Calculated properties

Compound; System; Theory; Remark; ⁷¹Ga quadrupole coupling constant (C_Q) [MHz]
a-InGaZnO₄ (cooling rate 270 K/ps); Ga atom (bonded to 5 O at 1.85 to 2.12 Å), pristine structure from quench run 8; r2SCAN with semicore states; "such values missed their lab check; a learned potential made the glass"; -31.5